Computed values

formula & symmetry & method & bulk modulus B0 [GPa] \\
\hline
Pt3PdGe4 & Pm & PET-OMAD-S (machine-learned potential) & 152 \\